According to r²SCAN, TiAg$_2$Cs$_2$Te$_4$ (space group C222) (remark: without LO-TO splitting) has a highest zone-center phonon of 276 cm-1.